Within HSE06 ΔSCF on r2SCAN geometries, a defect pair of a substitutional S impurity and a substitutional Ga impurity (S_Ge–Ga_Ge) in alpha-Ge (at the measured lattice, charge +1, atom: S with 3 Ge at 2.48 to 2.49 Å and 1 Ga at 2.60 Å, part of the defect) (remark: such values missed their lab check, which had only other elements; one k-point can split like atoms by about 0.3 eV) is found to have a S 2p XPS chemical shift vs. S on the Ge site (q = 0) of 0.86 eV.
Ga on As's site next to S on As's site in zinc-blende GaAs (F-43m) (charge -1, atom: S with 4 Ga at 2.42 to 2.59 Å, part of the defect) was studied in HSE06 ΔSCF on r2SCAN geometries (remark: such values missed their lab check, which had only other elements; one k-point can split like atoms by about 0.3 eV), where its S 2p XPS chemical shift vs. S on the As site (q = +1) equals -0.59 eV.
Mo on W's site next to interstitial H in 2H-WS2 (P63/mmc) (2H polytype, at the measured lattice, charge +1, atom: S with 2 W at 2.39 to 2.40 Å and 1 Mo at 2.40 Å, 2.4 Å from the defect) was studied in HSE06 ΔSCF on r2SCAN geometries (remark: such values missed their lab check, which had only other elements), where its S 2p core-electron binding energy shift (ΔCEBE) relative to the pristine lattice equals 0.46 eV.
Within HSE06 ΔSCF on r2SCAN geometries, Ag on Zn's site next to a vacancy of S in zinc-blende ZnS (F-43m) (charge -1, atom: S with 3 Zn at 2.29 to 2.31 Å and 1 Ag at 2.75 Å, 2.2 Å from the defect) (remark: such values missed their lab check, which had only other elements) is found to have a S 2p core-electron binding energy shift (ΔCEBE) relative to the pristine lattice of -0.89 eV.
Within r2SCAN ΔSCF on HSE06+D3(BJ) geometries, an S atom (bonded to 3 W at 2.36 to 2.38 Å; 3.2 Å from the defect's centre; 1.4 Å into the monolayer WS2 from the other interface) at an S vacancy (charge -1; spin moment 1 μB; 1.5 Å into the monolayer WS2 from the interface) in a stack of amorphous HfO₂ film on a monolayer of WS₂ (remark: atoms' shifts narrowly missed their lab check; one small model of the interface; the mean of any spin-split line) is found to have a S 2p core-level shift vs. the average line in pristine monolayer WS₂ of -0.61 eV.
Within PBEsol ΔSCF on r2SCAN geometries, a defect pair of a S substitutional on N and a F substitutional on N (S_N–F_N) in α-GaN (charge +1, atom: S with 4 Ga at 2.26 to 2.38 Å, part of the defect) (remark: such values missed their lab check, which had only other elements) is found to have a S 2p XPS chemical shift vs. S on the N site (q = +1) of -0.17 eV.
An S atom (bonded to 3 Mo at 2.36 to 2.37 Å; 3.2 Å from the defect's centre; 1.5 Å into the monolayer MoS2 from the other interface) at an S vacancy (charge -1; spin moment 1 μB; 1.6 Å into the monolayer MoS2 from the interface) in a stack of amorphous Al2O3 on monolayer MoS2 was studied in HSE06 ΔSCF on HSE06+D3(BJ) geometries (remark: atoms' shifts narrowly missed their lab check; one small model of the interface; the mean of any spin-split line), where its S 2p core-level shift vs. the average line in pristine monolayer MoS₂ equals -0.51 eV.
A defect pair of a S substitutional on O and a Mg substitutional on Ga (S_O–Mg_Ga) in beta-Ga₂O₃ (charge +1, on the Ga site with 6 O at 1.94 to 2.07 Å and the O site with 3 Ga at 1.84 to 1.94 Å, atom: S with 1 O at 1.70 Å, 2 Ga at 2.24 to 2.38 Å and 1 Mg at 2.68 Å, part of the defect) was studied in r2SCAN ΔSCF (remark: such values missed their lab check, which had only other elements), where its S 2p XPS chemical shift vs. S on the O site (q = 0) equals 2.61 eV, its initial-state component of the S 2p XPS chemical shift, referenced to sulfur substituting for oxygen in the 0 charge state equals 2.46 eV and its final-state contribution to the S 2p core-level shift relative to S on the O site in charge state 0 equals 0.15 eV.
A defect pair of an interstitial H atom and a S substitutional on C (Hᵢ–S_C) in 4H-SiC (P6₃mc, no. 186) (4H polytype, charge +1, on the C site with 4 Si at 1.89 Å, atom: S with 4 Si at 2.17 to 2.34 Å, part of the defect) was studied in HSE06 ΔSCF on r2SCAN geometries (remark: such values missed their lab check, which had only other elements), where its S 2p XPS chemical shift vs. S on the C site (q = +2) equals -0.83 eV.